First-principles data

Compound; Space group; System; Theory; avg. NN distance rNN [angstrom]; Slab thickness d between the centres of the outermost atoms [angstrom]; Separation of the closest pair of atoms [angstrom]
Co3Mn3Si2; R3m; (11-20) face, slab thickness = 3.9 Å; r2SCAN meta-GGA; 2.339; 3.008; 2.240
MnKRbF6; F-43m; (110) face, slab thickness = 5.9 Å; HSE06 hybrid DFT; 2.020; 5.127; 1.788